Computed values

Calculations on H2 adsorbed on O-terminated TiN(111) (a complete O layer on the sites of the next N layer, H on a third of the O) carrying the product of O-H* + WF6 → O-WF5* + HF (0.93 nm² of surface per supercell) with optB88-vdW//r2SCAN+rVV10 (remark: not checked against measurements) yield an energy change on adsorption of the intact molecule (negative if bound) of -0.13 eV.
With optB88-vdW//r2SCAN+rVV10, we obtain for the reaction MoH2(C5H5)* + H2 → MoH3* + CpH on methylated amorphous SiO2 (a model of SiOCH), with 2.8 Si-CH3 and 1.4 OH per nm², carrying the product of O-H* + MoCp2H2 → O-MoH2(C5H5)* + CpH (1.45 nm² of surface per supercell) (remark: not checked against measurements; a higher saddle may lie on the way; an unconfirmed saddle; one patch of a glass that a learned potential made; the slab may have a lower form) a transition-state energy relative to the adsorbed state of 0.84 eV and a saddle-point energy relative to the isolated reactants of 0.60 eV.
With transition-state theory on rev-vdW-DF2//r2SCAN+rVV10, we obtain for the reaction [C4H9S]* + Ru(EtCp)2 → EtCp* + [C4H9S]Ru(EtCp) (Ru(EtCp)2 = bis(ethylcyclopentadienyl)ruthenium) at a full inhibitor layer of butanethiol (bound by BuSH → C4H9S* + ½ H2; 5.9 per nm²) on clean copper (100) surface (supercell area 1.01 nm², p_gas = 10 Pa) (remark: not checked against measurements; a surface atom is drawn up, over an unknown barrier; an inhibitor lifts off the surface, over an unknown barrier; crowded by its periodic images; from a constrained structure, not a true saddle; with estimated vibrations) a log10(k/s⁻¹) from the adsorbed state at 250 °C of -31.8.
With HSE06-D3(BJ)//r2SCAN+rVV10, we obtain for the reaction Si-H* + MoCl5 → Si-MoCl4* + HCl on Si(100)-2×1 fully covered by H–Si–Si–OH dimers with the same orientation along the row (1.18 nm² of surface per supercell) (remark: r2SCAN+rVV10 missed its lab check on barriers; a lower path may exist; a lower, reacted state exists; includes a surface proton's move; its electronic state is in doubt) a transition-state energy relative to the adsorbed state of 1.40 eV.
With rev-vdW-DF2//r2SCAN+rVV10, we obtain for the reaction Ru(PhEt)(Et-chd) → Ru(PhEt)* + Et-chd (Ru(PhEt)(Et-chd) = (1-ethyl-1,4-cyclohexadiene)(ethylbenzene)ruthenium) on bare amorphous Al2O3 (1.11 nm² cell) (remark: r2SCAN+rVV10 missed its lab check on barriers; a higher saddle may lie on the way; a lower path may exist; crowded by its periodic images; includes a rearrangement of the surface; one patch of a glass that a learned potential made; the saddle may be that of another motion) a transition-state energy relative to the adsorbed state of 2.01 eV.
With transition-state theory on optB88-vdW//r2SCAN+rVV10, we obtain for the reaction [C4H9S]* + Mo(C6H6)2 → [C4H9S]Mo(C6H6)* + C6H6 at a full inhibitor layer of butanethiol (bound by BuSH → C4H9S* + ½ H2; 6.1 per nm²), less one molecule per cell, on clean tungsten (110) surface (supercell area 1.48 nm², p_gas = 10 Pa) (remark: not checked against measurements; from a constrained structure, not a true saddle; the reference layer relaxed to a lower form; the top is only an upper limit; the top may be a constrained point on the way into the layer; with estimated vibrations) a log10(k/s⁻¹) from the adsorbed state at 250 °C of -24.2.
With transition-state theory on rev-vdW-DF2//r2SCAN+rVV10, we obtain for the reaction MoOCl3* + H2 → MoHOCl2* + HCl on amorphous Ta2O5 (4.7 OH per nm²) that has undergone O-H* + MoOCl4 → O-MoOCl3* + HCl (supercell area 1.27 nm², p_gas = 10 Pa) (remark: not checked against measurements; a lower path may exist; one patch of a glass that a learned potential made; the precursor's own reaction is doubtful; the slab has a lower form) a log10 of net reaction events per site per second at 150 °C, disregarding competing reactions of -9.1, a log10 of net reaction events per site per second at 250 °C, disregarding competing reactions of -6.9, a log10 of net reaction events per site per second at 350 °C, disregarding competing reactions of -5.4 and a log10 of net reaction events per site per second at 450 °C, disregarding competing reactions of -4.3.
With optB88-vdW//r2SCAN+rVV10, we obtain for H2 adsorbed on AlN(0001), with NH2 on three in four of the top Al atoms and NH3 on the rest, carrying the product of N-H* + Ru(acac)3 → N-Ru(acac)2* + Hacac (1.00 nm² of surface per supercell) (remark: not checked against measurements; the polar slab has an unscreened field; the precursor's own reaction is doubtful) an energy change on adsorption of the intact molecule (negative if bound) of -0.13 eV.
With optB88-vdW//r2SCAN+rVV10, we obtain for an inhibitor layer of FC6H4NH2 (bound by FC6H4NH2 + OH* → C6H5NF* + H2O) on amorphous HfO2 with 6.7 OH per nm² (1.19 nm² cell) (remark: r2SCAN+rVV10 missed its lab check on layers' densities and losses; one patch of a glass that a learned potential made) a reaction energy per additional molecule on increasing the coverage from 0 to 0.8 nm⁻² of 0.24 eV.
Calculations on the reaction C2F3O* + H2 → C2HF3O + H* at a full inhibitor layer of CF3COOH (bound by CF3COOH → C2OF3* + O* + ½ H2; 3.9 per nm²) on clean molybdenum (110) surface (supercell area 1.54 nm², p_gas = 10 Pa) with transition-state theory on rev-vdW-DF2//r2SCAN+rVV10 (remark: r2SCAN+rVV10 missed its lab check on layers' densities and losses) yield an Arrhenius activation energy of the gaseous product's desorption step, 250 °C of 1.65 eV and a log10 of the first-order rate constant for desorption of the gaseous product in s⁻¹ at 250 °C of 3.1.
With transition-state theory on r2SCAN+rVV10, we obtain for the reaction [C4H9S]* + Hf(MeCp)2Me2 → Me* + [C4H9S]Hf(MeCp)2Me (Hf(MeCp)2Me2 = dimethylbis(methylcyclopentadienyl)hafnium) at a full inhibitor layer of butanethiol (bound by BuSH → C4H9S* + ½ H2; 5.7 per nm²), less one molecule per cell, on clean ruthenium (0001) surface (supercell area 1.57 nm², p_gas = 10 Pa) (remark: not checked against measurements; from a constrained structure, not a true saddle; with estimated vibrations) a log10 of the first-order pre-exponential factor for reaction of the adsorbed species in s⁻¹ at 250 °C of 11.8 and a log10(k/s⁻¹) from the adsorbed state at 250 °C of -29.0.
With transition-state theory on HSE06-D3(BJ)//r2SCAN+rVV10, we obtain for the reaction [C2H3O2]* + MoCp2H2 → H* + [C2H3O2]MoH(C5H5)2 (MoCp2H2 = bis(cyclopentadienyl)dihydridomolybdenum) at a full inhibitor layer of acetic acid (bound by AcOH + NH2* → C2H3O2* + NH3; 4.3 per nm²) on amorphous Si3N4 with 4.3 NH2 and 4.3 NH per nm² (1.16 nm² cell, gas at 10 Pa) (remark: not checked against measurements; its edge-sharing tetrahedra may be unusually reactive; one patch of a glass that a learned potential made; the slab has a lower form; with estimated vibrations) a log10(k/s⁻¹) from the adsorbed state at 250 °C of -19.7.
Calculations on MoCl5 adsorbed on a full inhibitor layer of aniline (bound by aniline + OH* → C6H6N* + H2O; 4.9 per nm²) on wurtzite ZnO(0001) surface hydroxylated with 5.6 OH/nm² at bridging sites (1.44 nm² of surface per supercell) with rev-vdW-DF2//r2SCAN+rVV10 (remark: not checked against measurements; the adsorbed precursor is ionized, so this holds only at about one per cell; the polar slab has an unscreened field) yield an energy change on adsorption of the intact molecule (negative if bound) of -0.79 eV.
With transition-state theory on rev-vdW-DF2//r2SCAN+rVV10 (no better than guessing on published processes), we obtain for the initial uptake of MoOCl4 with no inhibitor on Cl-terminated Si(100)-(2×1) (one Cl per dimer atom) vs. a-SiO2 (4.1 OH/nm²) (precursor supplied at 10 Pa) (remark: this method missed its lab check on sticking probabilities; first steps on ideal surfaces, not a film's selectivity; one patch of a glass that a learned potential made; the limits are for a further step that takes 1 s or no time; the slab has a lower form; this approach missed its lab check on selectivity; uptake on Cl-terminated Si may be too low) a lower-limit uptake-rate ratio of chlorine-passivated silicon to SiO2 at 250 °C (log10 scale) of -15.1, a lower-limit uptake-rate ratio of chlorine-passivated silicon to SiO2 at 400 °C (log10 scale) of -14.3, a lower-limit uptake-rate ratio of chlorine-passivated silicon to SiO2 at 550 °C (log10 scale) of -13.8, an upper limit of log10 selectivity (ratio of uptake rates) for Cl-terminated Si over SiO2 at 250 °C of -8.9, an upper limit of log10 selectivity (ratio of uptake rates) for Cl-terminated Si over SiO2 at 400 °C of -6.9 and an upper limit of log10 selectivity (ratio of uptake rates) for Cl-terminated Si over SiO2 at 550 °C of -5.6.
Calculations on the reaction [C2H5O]* + MoCl5 → Cl* + [C2H5O]MoCl4 at a full inhibitor layer of ethanol (bound by EtOH + OH* → C2H5O* + H2O; 4.5 per nm²), less one molecule per cell, on hydroxylated m-ZrO2(-111) with 4.5 bridging OH/nm² (supercell area 1.33 nm², p_gas = 10 Pa) with transition-state theory on HSE06-D3(BJ)//r2SCAN+rVV10 (remark: not checked against measurements; in the adsorbed product the ligand only bridges to the surface; no saddle was found; the products lie above the transition state; with estimated vibrations) yield a log10 of net reaction events per site per second at 250 °C, disregarding competing reactions of 4.1, a log10 of net reaction events per site per second at 400 °C, disregarding competing reactions of 4.1 and a log10 of net reaction events per site per second at 550 °C, disregarding competing reactions of 4.0.
Calculations on Mo(C6H6)2 adsorbed on OH-terminated amorphous TiO2 (4.1 OH nm⁻²) (1.46 nm² of surface per supercell) with transition-state theory on optB88-vdW//r2SCAN+rVV10 (remark: not checked against measurements; a structure isn't fully relaxed; an electron probably moves on adsorption; one patch of a glass that a learned potential made; the adsorbed molecule is an ion) yield an Arrhenius E_des for intact molecular desorption at 250 °C of 1.39 eV, a log10(k_des/s⁻¹) for molecular desorption at 150 °C of -0.1, a log10(k_des/s⁻¹) for molecular desorption at 250 °C of 3.1, a log10(k_des/s⁻¹) for molecular desorption at 350 °C of 5.2 and a log10(k_des/s⁻¹) for molecular desorption at 450 °C of 6.7.
With transition-state theory on HSE06-D3(BJ)//r2SCAN+rVV10, we obtain for the reaction O-H* + Ru(EtCp)2 → O-Ru(EtCp)* + EtCpH (Ru(EtCp)2 = bis(ethylcyclopentadienyl)ruthenium) at a full inhibitor layer of (dimethylamino)trimethylsilane (bound by SiMe3(NMe2) + H* → SiC3H9* + C2H7N; 2.7 per nm²), less one molecule per cell, on model native oxide of Mo: a-MoO3, 4.1 OH nm⁻² (supercell area 1.46 nm², p_gas = 10 Pa) (remark: not checked against measurements; a lower path may exist; from a constrained structure, not a true saddle; one patch of a glass that a learned potential made; with estimated vibrations) a log10 of net reaction events per site per second at 150 °C, disregarding competing reactions of -23.5, a log10 of net reaction events per site per second at 250 °C, disregarding competing reactions of -19.2 and a log10 of net reaction events per site per second at 350 °C, disregarding competing reactions of -16.3.